Simulation summary

At the optB86b-vdW on r²SCAN geometries level, Y migration by the vacancy mechanism in Ta2C (P-3m1) (on Ta's site, paired with a vacancy of Ta) (remark: the same calculation in r2SCAN missed its lab check) shows an activation energy of diffusion at a fixed vacancy concentration of 2.88 eV. According to r²SCAN+rVV10, Pt(111)-supported Sn3 cluster (most favorable lying-down configuration) (remark: the program warned about an electronic state) has a minimum Sn–Sn distance within the cluster of 3.59 Å, a d_min(Pt_surf) of 2.60 Å, a cluster net charge from Bader analysis of 2.25 e, a Hirshfeld net spin population N↑ − N↓ of the cluster of 0.0 Bohr magnetons and a cluster/support interaction energy with the isolated cluster kept at its adsorbed geometry (positive for attraction) of 13.24 eV.